Computed values

Crystal; Symmetry; System; Functional; Remark; Result
attack of aqueous OH⁻ on the SiGe cluster model SiF3-Si(SiH3)2GeH3 with cleavage of the Si–Si bond; -; 3 extra explicit H2O, [etchant] = 1 M, associative pathway; ωB97M-V/SMD//B3LYP-D4; this method missed its lab check; "gas-phase electronic part of the Gibbs energy barrier at 25 °C 52.7 kJ/mol; continuum solvation part of the Gibbs energy barrier at 25 °C -9.1 kJ/mol; zero-point part of the Gibbs energy barrier at 25 °C -1.2 kJ/mol; thermal enthalpy part of the Gibbs energy barrier at 25 °C -3.1 kJ/mol; entropic (-TΔS) part of the Gibbs energy barrier at 25 °C 7.0 kJ/mol"
cubic platinum dialuminide (PtAl2); Fm-3m, no. 225; fluorite phase, (001)[110] shear deformation with the remaining strain components free to relax; r²SCAN; past the first instability in r2SCAN; "volume change (at 31.5% shear strain) -2.6 %; volume change (at 35% shear strain) -3.0 %; volume change (at 38.5% shear strain) -3.4 %; volume change (at 42% shear strain) -3.4 %; volume change (at 42.9% shear strain) -3.6 %"
Si0.5Ge0.5 (100) (2×1) dimer-reconstructed surface, one H per dimer atom, with 6.5 extra O/nm²; -; recoil ejection of O from the surface, surface-normal outward recoil, Er = 11.4 eV, O with 1 O-Ge / 1 O-Si bonds to the surface, 1.23 Å below the topmost atom, lateral cell 1.22 nm², 0 K, one trajectory; r2SCAN molecular dynamics; -; "greatest force pulling the O back 5.83 eV/Å; rise of the O at the greatest force 1.16 Å; angle of its flight from the normal (as the O comes clear) 62 degrees; kinetic energy of its lateral motion (as the O comes clear) 0.61 eV; kinetic energy of the slab (as the O comes clear) 1.87 eV; largest displacement in the slab (as the O comes clear) 1.33 Å"
wurtzite BeO; -; Ag on the Be site; HSE06; -; "zero phonon line (electron capture at charge 0) 6.73 eV; relaxation energy (electron capture at charge 0) 1.15 eV; mean phonon energy (electron capture at charge 0) 99 meV; lower bound on the Huang Rhys factor (electron capture at charge 0) 11.6; classical barrier to nonradiative capture (electron capture at charge 0) 6.74 eV; emission peak if radiative (electron capture at charge 0) 5.58 eV"
α-cristobalite SiO2(101) with 4.9 single silanols per nm²; -; "reaction O-AlMeCl* + OH → O-AlCl(OH)* + Me (ligand's substitution by a radical; following O-H* + AlMe2Cl → O-AlMeCl* + CH4; the grafted Al is bonded to one O and one OH of the surface), 1.63 nm² cell"; ωB97M-V//r2SCAN+rVV10; "not checked against measurements; the surface has already gained unpaired spins"; adsorption energy before reaction (negative if bound) -1.41 eV
Nb_2 adsorbed on pristine β-Si3N4(0001); -; lowest-energy structure found, unreacted with the surface; HSE06+D3(BJ)//r2SCAN+rVV10; "the same calculation in r2SCAN+rVV10 missed its lab check; an atom lies within the surface; the surface is metastable, as it has a lower form"; binding energy per atom against free atoms (positive if bound) 6.82 eV
orthorhombic Nb5B6; Cmmm, no. 65; top surface (111), transport along [10-1], monocrystalline, completely diffuse boundary scattering, cell chosen with a < b; r2SCAN + a Boltzmann size-effect model; "not checked against measurements; its bulk resistivity comes from a calculation that missed its lab check"; "square-wire resistivity at 295 K (5 nm wide) 33.9 μΩ cm; square-wire resistivity at 295 K (10 nm wide) 23.1 μΩ cm; square-wire resistivity at 295 K (20 nm wide) 17.5 μΩ cm"
cubic ruthenium aluminide (RuAl); Pm-3m, no. 221; interstitial C paired with interstitial H, CsCl prototype, 108-site supercell, pair distance 2.37 Å, 2 common host neighbours, C coordinated by 2 Al and 4 Ru, H by 2 Ru and 2 Al; RPBE on rescaled r2SCAN geometries; not checked against measurements; binding energy (positive if they attract) -0.024 eV
Si–H bond cleavage in the silicon cluster model Si(SiH3)3-H by HF2⁻ in aqueous solution; -; etchant at 1 mol/L, no additional explicit waters, associative path; PBE0-D3(BJ)/SMD//B3LYP-D4; "this method missed its lab check; with so few waters the separated reactants lie too high, so the etchant seems too reactive"; "Gibbs energy of the reactant complex relative to the separated reactants (25 °C) 31.1 kJ/mol; Gibbs energy of the first transition state relative to the separated reactants (Si-F forms, 25 °C) 80.6 kJ/mol; Gibbs energy of the intermediate relative to the separated reactants (adduct, 25 °C) 55.4 kJ/mol; Gibbs energy of the second transition state relative to the separated reactants (Si-H breaks and H transfer, 25 °C) 77.4 kJ/mol; Gibbs energy of the product complex relative to the separated reactants (25 °C) -22.5 kJ/mol"
beta-Ga2O3; C2/m; Zr on Ga's site next to a vacancy of O, on the Ga site with 6 O neighbours at a mean 2.00 Å and the O site with 3 Ga neighbours at a mean 1.87 Å, net spin 0 μB at charge +1 and 1 μB at charge 0; HISS; "the pair isn't bound at some charges; the host also self-traps holes; from an extrapolated curve; such barriers missed their lab check, and real ones can be far lower"; Marcus capture barrier (hole capture at charge 0) 2.12 eV
cubic trimolybdenum silicide (Mo3Si); Pm-3n, no. 223; carbon interstitial defect (C_i), most favorable position, C surrounded by 1 Si and 1 Mo atoms; r²SCAN; -; "Bader charge of C -1.88 e; Bader volume of C 10.3 Å³"
the reaction CH3CH2I* → C2H5* + I* on Ir(111) precovered with 4.8 I per nm²; -; 1.03 nm² cell; rev-vdW-DF2; not checked against measurements; reaction energy (each species adsorbed separately) -0.64 eV